CdSiN2 (R3m), (11-20) surface, 7.8 Å film; WC; conduction band minimum below the vacuum level: 4.50 eV
Sr2ZrTiO6 (I4/m), (100) surface, 11.2 Å film; GGA-PBEsol; conduction band minimum below the vacuum level: 3.13 eV